First-principles data

Task: estimate the DD-RSH-CAM result for orthorhombic FeMgLiO3 (space group Imm2).
Answer: calculated electronic band gap 5.3 eV

Task: estimate the vdW-DF-cx result for triclinic PtPdY3La2 (space group P-1) (biaxial ε∥ = +0.75%, (001) plane).
Answer: electronic DOS in a window of about ±0.4 eV centered on the Fermi energy 1.205 states/eV per atom

Q: What does WC give for NiAs-type molybdenum mononitride (+3.6% shear, axes [11-20] and [1-100])?
A: The electronic DOS in a window of about ±0.2 eV centered on the Fermi energy is 0.483 states/eV per atom and the ⟨vF⟩ is 6.757 10⁵ m/s.

Q: What does PBEsol give for CoPt2Cu3 (space group Pmmm)?
A: The volume is 13 Å3/atom.

Task: estimate the HSEsol result for MnPbF6 (space group P-1) (on the lattice of MnSnF6).
Answer: total magnetic moment per atom 0.0 μB/atom

Q: What does r2SCAN give for monoclinic Ni7CoSi2Ge2 (space group Pm) (biaxial ε∥ = -2%, (010) plane)?
A: The longest Ge–X distance (X = first-shell neighbor) is 2.675 Å and the out-of-plane strain normal to (010) is 1.952 %.

Task: estimate the r2SCAN result for Ag3CuY4Te8 (space group P-4).
Answer: calculated electronic band gap 1.7 eV

Q: What does PBEsol give for cubic Zn7Ni (space group Fm-3m) (biaxial ε∥ = -1.2%, (111) plane)?
A: The electronic DOS in a window of about ±0.2 eV centered on the Fermi energy is 0.260 states/eV per atom, the E_strained − E_unstrained is 3.025 meV/atom and the average in-plane stress (σxx + σyy)/2 (tensile > 0) is -2.705 GPa.

Task: estimate the HISS result for tetragonal Pd3ZrSr2Sb4 (space group P-4m2).
Answer: electronic DOS in a window of about ±0.2 eV centered on the Fermi energy 0.316 states/eV per atom

Task: estimate the PBEsol result for tetragonal RuCaC (space group P4/nmm).
Answer: volume 18 Å3/atom

Task: estimate the r2SCAN result for tetragonal GaY4Mg3 (space group P4/mmm).
Answer: optical reflectance for 589 nm light 52.11 %, index of refraction at 589 nm 2.676, imaginary refractive index (589 nm) 2.973, index of refraction at 193 nm 1.056 and imaginary refractive index (193 nm) 2.054

Task: estimate the PBEsol result for monoclinic Sn4NiAuPd4 (space group Pm).
Answer: isotropic shear modulus μ (Hill approximation) 34.00 GPa, VRH-averaged elastic modulus E 93.83 GPa, Poisson's ratio from the Hill-averaged bulk and shear moduli 0.380, longitudinal sound velocity vl (polycrystalline) 4.090 km/s, isotropic aggregate VS 1.801 km/s and Debye temperature from elastic wave velocities 229.6 K

Q: What does LDA give for InGaN2 (space group P-3m1) (on the lattice of InAlN2)?
A: The electron effective mass is 0.12 m0.

Task: estimate the PBEsol result for Na2ScInCl6 (space group R3) (R3 order with 25% unlike pairs).
Answer: volume 26 Å3/atom

Q: What does PBEsol give for cubic BiBa2PO6 (space group Fm-3m)?
A: The calculated smallest direct gap is 2.998 eV.

Task: estimate the PBEsol result for monoclinic SnSbSe2 (space group P21/m).
Answer: cell parameter a 4.727 Å, unit cell dimension b 4.065 Å, unit-cell parameter c 11.03 Å, crystal density 6.253 g cm⁻³, mean nearest-neighbour distance 2.702 Å and angle β between the conventional lattice vectors a and c 92.56 °

Task: estimate the r2SCAN+D4 result for monoclinic C8H4As2 (space group P21/c) (remark: doubtful: it includes the strain energy of another functional's geometry).
Answer: enthalpy of formation 0.4 eV per atom

Q: What does PBEsol give for Ti4RuPd (space group P4/mmm)?
A: The volume is 15 Å3/atom.

Q: What does r2SCAN give for rhombohedral PbCu6 (space group R-3m)?
A: The second-order elastic constant C33 is 97.89 GPa, the second-order elastic constant C44 is 27.73 GPa, the Poisson's ratio from the Hill-averaged bulk and shear moduli is 0.409, the longitudinal sound velocity vl (polycrystalline) is 3.557 km/s, the isotropic aggregate VS is 1.397 km/s and the Debye temperature from elastic wave velocities is 196.3 K.

Task: estimate the r2SCAN result for trigonal WMo2V8Hf (space group P3m1) (at a pressure of 2.5 GPa).
Answer: electronic DOS in a window of about ±0.4 eV centered on the Fermi energy 0.696 states/eV per atom

Q: What does AM05 give for trigonal ReNa2F6 (space group P-3m1)?
A: The directional harmonic mean hole mass ⟨1/mh*⟩⁻¹ is 4.591 m0 and the largest on-site spin moment is 2.305 μB.

Task: estimate the MACE-MPA-0+D3(BJ) (machine-learned potential) result for rhombohedral Ga6InAs7 (space group R3).
Answer: enthalpy of formation -0.3 eV per atom

Task: estimate the PET-OMat-S (machine-learned potential) result for cubic LaN2 (space group Fm-3m).
Answer: enthalpy of formation 0.2 eV per atom

Q: What does LAK give for YGa3 (space group Pm-3m) (-2% biaxial strain in the (001) plane)?
A: The electronic DOS in a window of about ±0.2 eV centered on the Fermi energy is 0.391 states/eV per atom and the ⟨vF⟩ is 7.404 10⁵ m/s.

Task: estimate the HSE06 result for hexagonal LaGdO3 (space group P63/mmc).
Answer: total magnetic moment per atom 1.4 μB/atom

Q: What does OFR2 give for Zr5C4O (space group Immm)?
A: The enthalpy of formation is -1.4 eV per atom.

Q: What does HSE06 give for Pb2CaB6O12 (space group R-3) (-2.25% biaxial strain in the (0001) plane, other dimensions held)?
A: The calculated smallest direct gap is 5.635 eV.

Q: What does r2SCAN give for tetragonal Cu4Au3Si (space group P4/mmm)?
A: The volume is 14 Å3/atom.

Task: estimate the PBEsol result for monoclinic CrLiS2 (space group C2/m) (remark: doubtful).
Answer: electron effective mass 0.70 m0

Q: What does r2SCAN give for monoclinic HfMgSi2O7 (space group C2)?
A: The directional harmonic mean hole mass ⟨1/mh*⟩⁻¹ is 2.506 m0 and the median ħω of optical transitions is 11.98 eV.

Task: estimate the r2SCAN result for trigonal Sn2CuNi8Ag (space group P3m1).
Answer: calculated electronic band gap 0.0 eV

In experiments on AlSb (F-43m), the Debye temperature is 292 K (referred to 0 K).
Q: What does PET-OMat-S (machine-learned potential) give for orthorhombic aluminum antimonide (space group Cmcm)?
A: The Debye temperature from elastic wave velocities is 170.1 K.